According to DFT-LDA, an ultrathin sheet of BiSbSeTe2 in No. 12 (2 layers thick) has a cleavage energy of 0.3 J m-2.

According to rev-vdW-DF2, an ultrathin sheet of orthorhombic SnSe in No. 62 (1-layer) has a cleavage energy of 0.5 J m-2.

At the PET-OMat-S+D3(BJ) (machine-learned potential) level, a sheet of 1T-HfSe2 in P-3m1 (3 layers) shows a cleavage energy of 0.4 J m-2.

At the rev-vdW-DF2 level, an ultrathin sheet of ordered Zn0.75Cd0.25Cl2 in No. 166 (1-layer) shows a cleavage energy of 0.2 J m-2.

At the PBE+D3(BJ) level, an ultrathin sheet of In5GaSe5S in No. 8 (1-layer) shows a cleavage energy of 0.3 J m-2.

At the PBE+D3(BJ) level, an ultrathin sheet of Bi3Sb3Se4Te5 in No. 8 (2 layers thick) shows a cleavage energy of 0.4 J m-2.

At the rev-vdW-DF2 level, an ultrathin sheet of ordered GeSe0.5Te0.5 in No. 11 (2 layers thick) shows a cleavage energy of 0.4 J m-2.

According to PET-OMat-S+D3(BJ) (machine-learned potential), an ultrathin sheet of SnSSe in No. 156 (2 layers thick) has a cleavage energy of 0.4 J m-2.

At the PBE+D3(BJ) level, an ultrathin sheet of Hf2ZrS6 in No. 148 (2 layers thick) shows a cleavage energy of 0.4 J m-2.

According to PBE+D3(BJ), an ultrathin sheet of Zn2NCl in No. 160 (2 layers thick) has a cleavage energy of 0.4 J m-2.

According to PBE+D3(BJ), a sheet of delta-GaSe in P63mc (1 layer) has a cleavage energy of 0.3 J m-2.

At the r2SCAN+D3(BJ) level, a sheet of SnO in Pmn21 (3 layers) shows a cleavage energy of 0.4 J m-2.